First-principles data

Formula & Space group & Case & Method & Remark & Result \\
\hline
SiC & - & Sn migration by the vacancy mechanism, 4H, on Si's site, paired with a vacancy of Si, charge -2, unpaired electrons: 2 & RPA+ on HSE06's orbitals & The program warned of gap_may_close and lost_moment; this method missed its lab check & hopping barrier within the (0 0 1) plane 2.93 eV \\
rocksalt sodium iodide & - & I vacancy diffusion, q = +1 & RPA+ on HSE06's orbitals & - & barrier height for a single migration step of 4.57 Å (shortest jump length) 0.77 eV \\
HfZrO4 & Pc & Cu migration by the interstitial mechanism, ordered ferroelectric, charge +1 & DFT-HSE06 & - & E$_m$ along [1 0 0] 1.13 eV \\
β-silicon nitride & P6$_3$/m & Pd diffusing interstitially, q = 0 & DFT-r2SCAN & - & E$_m$ along [0 0 1] 0.27 eV \\
bulk 2H-tungsten diselenide & P6$_3$/mmc & P diffusing interstitially, q = 0, unpaired electrons: 1 & DFT-HSE06 & - & barrier to migration along the (0 0 1) plane 2.06 eV \\
CaF2 & Fm-3m & Cl migration by the interstitial mechanism, fluorite-type, charge -1 & DFT-HSE06 & In r2SCAN a form with the displaced host atom further from the guest, or the host further rearranged, lies up to 0.5 eV below the lowest compact form; The lowest form's or the saddle's largest moves, in the smaller cell and then in HSE06, add up to over 0.8 Å, so HSE06's value is less sure & 3D migration barrier 0.47 eV \\
ordered zincblende InGaAs$_2$ & - & La diffusing interstitially, q = +3 & RPA+ on HSE06's orbitals & The program warned of gap_may_close & hopping barrier within the (0 0 1) plane 0.78 eV \\
HgCd$_2$O$_3$ & R$\bar{3}$m & Cd diffusing interstitially, ion charge: 2, path: the easiest & r2SCAN on a learned potential's paths & - & migration energy ΔE$_m$ 0.36 eV \\